NiPtZn (C2/m, no. 12) / r2SCAN meta-GGA / theoretical E$_{gap}$ with SO coupling: 0.00 eV
FeOSSn (P4/nmm, no. 129) / r2SCAN meta-GGA / theoretical E$_{gap}$ with SO coupling: 0.00 eV
CoPdSb (P4/nmm, no. 129) / HSE06 hybrid DFT / theoretical E$_{gap}$ with SO coupling: 0.00 eV
Pd$_{5}$PtSb$_{2}$ (Pbam, no. 55) / r2SCAN meta-GGA / theoretical E$_{gap}$ with SO coupling: 0.00 eV
Ta2CoRh (P4/mmm) / r2SCAN meta-GGA / theoretical E$_{gap}$ with SO coupling: 0.00 eV
GeSc$_{2}$Te (R3m, no. 160) / HSE06 hybrid DFT / theoretical E$_{gap}$ with SO coupling: 0.00 eV
Nb$_{5}$Sb (Cmmm, no. 65) / r2SCAN meta-GGA / theoretical E$_{gap}$ with SO coupling: 0.00 eV
HgS$_{2}$Ta (R$\bar{3}$m, no. 166) / r2SCAN+rVV10 / theoretical E$_{gap}$ with SO coupling: 0.00 eV
Pb5Zr4TiO15 (P1) / HSE06 hybrid DFT / theoretical E$_{gap}$ with SO coupling: 3.69 eV
Ge$_{3}$Ti$_{4}$W (I4/mcm, no. 140) / r2SCAN meta-GGA / theoretical E$_{gap}$ with SO coupling: 0.00 eV
AlIn$_{2}$Ir$_{2}$PdZr$_{3}$ (Amm2, no. 38) / r2SCAN meta-GGA / theoretical E$_{gap}$ with SO coupling: 0.00 eV
CoMnO$_{6}$Pt (P$\bar{3}$1c, no. 163) / r2SCAN+U / theoretical E$_{gap}$ with SO coupling: 0.00 eV
CoPtZn$_{2}$ (P4/mmm, no. 123) / r2SCAN meta-GGA / theoretical E$_{gap}$ with SO coupling: 0.00 eV
FePt$_{6}$V$_{3}$ (P2$_{1}$/m, no. 11) / r2SCAN meta-GGA / theoretical E$_{gap}$ with SO coupling: 0.00 eV
Al$_{2}$Au$_{3}$Mg$_{3}$ (P6$_{3}$/mcm, no. 193) / r2SCAN meta-GGA / theoretical E$_{gap}$ with SO coupling: 0.00 eV
ordered Hf$_{0.5}$Ti$_{0.5}$VGe (I4mm, no. 107) / r2SCAN meta-GGA / theoretical E$_{gap}$ with SO coupling: 0.00 eV
La$_{2}$SiTe (R$\bar{3}$m, no. 166) / HSE06 hybrid DFT / theoretical E$_{gap}$ with SO coupling: 0.00 eV
ordered Cs$_{0.5}$Rb$_{2}$Na$_{0.5}$Bi (P$\bar{6}$m2, no. 187) / HSE06 hybrid DFT / theoretical E$_{gap}$ with SO coupling: 0.00 eV
Ca4SnSb (P4/mmm) / r2SCAN meta-GGA / theoretical E$_{gap}$ with SO coupling: 0.00 eV
Ge$_{4}$IrNi$_{3}$Y$_{2}$ (P$\bar{4}$m2, no. 115) / r2SCAN meta-GGA / theoretical E$_{gap}$ with SO coupling: 0.00 eV
AlIrY$_{4}$ (F$\bar{4}$3m, no. 216) / r2SCAN meta-GGA / theoretical E$_{gap}$ with SO coupling: 0.00 eV
LiPt$_{2}$ (Fd$\bar{3}$m, no. 227) / r2SCAN meta-GGA / theoretical E$_{gap}$ with SO coupling: 0.00 eV
Ta3GeN (Cmcm) / r2SCAN meta-GGA / theoretical E$_{gap}$ with SO coupling: 0.00 eV
NiHf2S4 (Fd-3m) / HSE06 hybrid DFT / theoretical E$_{gap}$ with SO coupling: 0.00 eV